| compound | case | functional | remark | result |
|---|---|---|---|---|
| a-Al₂O₃ with an OH site density of 7.2 sites/nm² | reaction O-[C3H9Si]* + MoO2Cl2 → O-MoOCl2(O[C3H9Si])* at a full inhibitor layer of (dimethylamino)trimethylsilane (bound by SiMe3(NMe2) + H* → SiC3H9* + C2H7N; 2.7 per nm²), less one molecule per cell,, cell footprint 1.11 nm², gas pressure set to 10 Pa | transition-state theory on rev-vdW-DF2//r2SCAN+rVV10 | not checked against measurements; from a constrained structure, not a true saddle; one patch of a glass that a learned potential made; the slab has a lower form; with estimated vibrations | base-10 logarithm of the unimolecular rate constant from the adsorbed state in s⁻¹ at 400 °C 0.7 |
| bare Mo(110) | reaction AlEt3 → AlEt2* + Et* (AlEt3 = triethylaluminium) at a full inhibitor layer of (dimethylamino)trimethylsilane (bound by SiMe3(NMe2) → SiC5H14N* + ½ H2; 2.0 per nm²), less one molecule per cell,, 1.54 nm² cell, gas at 10 Pa | transition-state theory on optB88-vdW//r2SCAN+rVV10 | not checked against measurements; with estimated vibrations | base-10 logarithm of the unimolecular rate constant from the adsorbed state in s⁻¹ at 250 °C 10.1 |
| amorphous SiO2 with 4.1 OH per nm² | reaction Ru(tmm)(CO)3 → Ru(tmm)(CO)2* + CO (Ru(tmm)(CO)3 = tricarbonyl(trimethylenemethane)ruthenium) at a full inhibitor layer of 1,2,4-triazole (bound by triazole + OH* → C2H2N3* + H2O; 3.4 per nm²), less one molecule per cell,, 1.45 nm² cell, gas at 10 Pa | transition-state theory on rev-vdW-DF2//r2SCAN+rVV10 | not checked against measurements; one patch of a glass that a learned potential made; the slab has a lower form; with estimated vibrations | base-10 logarithm of the unimolecular rate constant from the adsorbed state in s⁻¹ at 250 °C -6.9 |
| β-Si3N4(0001) with 6.0 OH and 6.0 NH per nm² | reaction O-H* + MoCp2H2 → O-MoH2(C5H5)* + CpH (MoCp2H2 = bis(cyclopentadienyl)dihydridomolybdenum), 1.50 nm² cell, gas at 10 Pa | transition-state theory on HSE06-D3(BJ)//r2SCAN+rVV10 | r2SCAN+rVV10 missed its lab check on sticking probabilities; the slab has a lower form | base-10 logarithm of the unimolecular rate constant from the adsorbed state in s⁻¹ at 250 °C -4.6 |
| a-HfO₂ with an OH site density of 6.7 sites/nm² | reaction O-[C4H12NSi]* + HfI4 → O-HfI3* + [C4H12NSi]I at a full inhibitor layer of bis(dimethylamino)dimethylsilane (bound by SiMe2(NMe2)2 + H* → SiC4H12N* + C2H7N; 1.7 per nm²), less one molecule per cell,, cell footprint 1.19 nm², gas pressure set to 10 Pa | transition-state theory on ωB97M-V//r2SCAN+rVV10 | not checked against measurements; one patch of a glass that a learned potential made; with estimated vibrations | base-10 logarithm of the unimolecular rate constant from the adsorbed state in s⁻¹ at 250 °C -1.2 |
| Ru(0001) (clean surface) | reaction Ru(tmm)(CO)3 → Ru(tmm)(CO)2* + CO* (Ru(tmm)(CO)3 = tricarbonyl(trimethylenemethane)ruthenium) at a full inhibitor layer of 3-hexyne (bound by hexyne → C6H9* + ½ H2; 3.2 per nm²), cell footprint 1.57 nm², gas pressure set to 10 Pa | transition-state theory on rev-vdW-DF2//r2SCAN+rVV10 | not checked against measurements; with estimated vibrations | base-10 logarithm of the unimolecular rate constant from the adsorbed state in s⁻¹ at 250 °C -6.3 |
| W(110) (clean surface) | reaction Hf(NEtMe)4 → Hf(NEtMe)3* + NEtMe* (Hf(NEtMe)4 = tetrakis(ethylmethylamido)hafnium) at a full inhibitor layer of butanethiol (bound by BuSH → C4H9* + S* + ½ H2; 2.7 per nm²), cell footprint 1.48 nm², gas pressure set to 10 Pa | transition-state theory on optB88-vdW//r2SCAN+rVV10 | not checked against measurements; its electronic state is in doubt; the inhibitors move aside, over an unknown barrier; with estimated vibrations | base-10 logarithm of the unimolecular rate constant from the adsorbed state in s⁻¹ at 250 °C -10.9 |
| bare Cu(111) | reaction Hf(NMe2)4 → Hf(NMe2)3* + NMe2* (Hf(NMe2)4 = tetrakis(dimethylamido)hafnium) at a full inhibitor layer of pyridine (bound by pyridine → C5H4N* + ½ H2; 4.7 per nm²), 1.48 nm² cell, gas at 10 Pa | transition-state theory on rev-vdW-DF2//r2SCAN+rVV10 | not checked against measurements; from a constrained structure, not a true saddle; the inhibitors move aside, over an unknown barrier; with estimated vibrations | base-10 logarithm of the unimolecular rate constant from the adsorbed state in s⁻¹ at 250 °C -32.4 |
| Co(0001) (clean surface) | reaction Ru(tmm)(CO)3 → Ru(tmm)(CO)2* + CO* (Ru(tmm)(CO)3 = tricarbonyl(trimethylenemethane)ruthenium) at a full inhibitor layer of (dimethylamino)trimethylsilane (bound by SiMe3(NMe2) → SiC5H14N* + ½ H2; 2.0 per nm²), less one molecule per cell,, cell footprint 1.47 nm², gas pressure set to 10 Pa | transition-state theory on rev-vdW-DF2//r2SCAN+rVV10 | not checked against measurements; from a constrained structure, not a true saddle; with estimated vibrations | base-10 logarithm of the unimolecular rate constant from the adsorbed state in s⁻¹ at 250 °C 9.9 |
| bare TiN(100) slab | reaction Mo(cht)(CO)3 → Mo(cht)(CO)2* + CO* (Mo(cht)(CO)3 = tricarbonyl(cycloheptatriene)molybdenum) at a full inhibitor layer of butylphosphonic acid (bound by BuPO3H2 → PC4H10O3* + ½ H2; 5.6 per nm²), less one molecule per cell,, cell footprint 1.78 nm², gas pressure set to 10 Pa | transition-state theory on rev-vdW-DF2//r2SCAN+rVV10 | not checked against measurements; a surface atom is drawn up, over an unknown barrier; from a constrained structure, not a true saddle; its electronic state is in doubt; with estimated vibrations | base-10 logarithm of the unimolecular rate constant from the adsorbed state in s⁻¹ at 250 °C -73.6 |
| amorphous MoO₃ with 4.1 × 10¹⁴ OH/cm² (model of Mo native oxide) | reaction O-H* + Hf(NMe2)4 → O-Hf(NMe2)3* + HNMe2 (Hf(NMe2)4 = tetrakis(dimethylamido)hafnium) at a full inhibitor layer of ethanol (bound by EtOH + OH* → C2H5O* + H2O; 3.4 per nm²), cell footprint 1.46 nm², gas pressure set to 10 Pa | transition-state theory on HSE06-D3(BJ)//r2SCAN+rVV10 | not checked against measurements; from a constrained structure, not a true saddle; its electronic state is in doubt; may be too low, as electrons probably enter the slab's coarsely sampled conduction band; one patch of a glass that a learned potential made; with estimated vibrations | base-10 logarithm of the unimolecular rate constant from the adsorbed state in s⁻¹ at 250 °C 4.8 |
| a-TiO₂ with an OH site density of 4.1 sites/nm² | reaction O-H* + Hf(MeCp)2Me(OMe) → O-Hf(MeCp)2(OMe)* + CH4 (Hf(MeCp)2Me(OMe) = methoxo(methyl)bis(methylcyclopentadienyl)hafnium), cell footprint 1.46 nm², gas pressure set to 10 Pa | transition-state theory on HSE06-D3(BJ)//r2SCAN+rVV10 | r2SCAN+rVV10 missed its lab check on sticking probabilities; one patch of a glass that a learned potential made | base-10 logarithm of the unimolecular rate constant from the adsorbed state in s⁻¹ at 250 °C 9.4 |
| (0001) face of AlN with NH₂ on three quarters of the surface aluminum atoms and NH₃ on the remainder, after MoOCl₄ converts one N-H* site to N-MoOCl₃* with loss of HCl | reaction MoOCl3* + H2 → MoHCl3(OH)*, cell footprint 1.00 nm², gas pressure set to 10 Pa | transition-state theory on HSE06-D3(BJ)//r2SCAN+rVV10 | not checked against measurements; the polar slab has an unscreened field; the precursor's own reaction is doubtful; the reference surface relaxed to a lower form; with estimated vibrations | base-10 logarithm of the unimolecular rate constant from the adsorbed state in s⁻¹ at 250 °C -10.3 |
| Si(100)-(2×1):H with one H per dimer atom | reaction Si-H* + MoO2Cl2 → Si-MoO2Cl* + HCl at a full inhibitor layer of butylphosphonic acid (bound by BuPO3H2 + H* → PC4H10O3* + H2; 5.1 per nm²), cell footprint 1.18 nm², gas pressure set to 10 Pa | transition-state theory on HSE06-D3(BJ)//r2SCAN+rVV10 | not checked against measurements; from a constrained structure, not a true saddle; other bonds change too; with estimated vibrations | base-10 logarithm of the unimolecular rate constant from the adsorbed state in s⁻¹ at 400 °C -19.7 |
| disordered RuO2 layer on Ru(0001), with 3.8 OH per nm² (a model of ruthenium's native oxide) | reaction O-[C3H9Si]* + Hf(NMe2)4 → O-Hf(NMe2)3* + [C3H9Si]NMe2 (Hf(NMe2)4 = tetrakis(dimethylamido)hafnium) at a full inhibitor layer of (dimethylamino)trimethylsilane (bound by SiMe3(NMe2) + H* → SiC3H9* + C2H7N; 2.5 per nm²), 1.57 nm² cell, gas at 10 Pa | transition-state theory on optB88-vdW//r2SCAN+rVV10 | not checked against measurements; a structure isn't fully relaxed; an upper limit; from a constrained structure, not a true saddle; its electronic state is in doubt; one patch of a glass that a learned potential made; the true top may be higher; with estimated vibrations | base-10 logarithm of the unimolecular rate constant from the adsorbed state in s⁻¹ at 250 °C -13.8 |
| amorphous WO3 with 4.1 OH per nm² (a model of tungsten's native oxide) | reaction O-H* + Hf(NMe2)4 → O-Hf(NMe2)3* + HNMe2 (Hf(NMe2)4 = tetrakis(dimethylamido)hafnium) at a full inhibitor layer of (dimethylamino)trimethylsilane (bound by SiMe3(NMe2) + H* → SiC3H9* + C2H7N; 2.7 per nm²), 1.46 nm² cell, gas at 10 Pa | transition-state theory on HSE06-D3(BJ)//r2SCAN+rVV10 | not checked against measurements; a surface atom is drawn up, over an unknown barrier; from a constrained structure, not a true saddle; one patch of a glass that a learned potential made; the true top may be higher; with estimated vibrations | base-10 logarithm of the unimolecular rate constant from the adsorbed state in s⁻¹ at 250 °C -18.3 |
| monoclinic ZrO₂(-111), hydroxylated (4.5 bridging OH per nm²) | reaction [C6H6N]* + MoCl5 → Cl* + [C6H6N]MoCl4* at a full inhibitor layer of aniline (bound by aniline + OH* → C6H6N* + H2O; 2.3 per nm²), cell footprint 1.33 nm², gas pressure set to 10 Pa | transition-state theory on HSE06-D3(BJ)//r2SCAN+rVV10 | not checked against measurements; from a constrained structure, not a true saddle; with estimated vibrations | base-10 logarithm of the unimolecular rate constant from the adsorbed state in s⁻¹ at 400 °C 8.4 |